RPBE run on Ni diffusion in bulk fcc Cu (remark: the same calculation in r2SCAN missed its lab check) finished: migration energy of the Ni–vacancy pair on Cu sites = 0.99 eV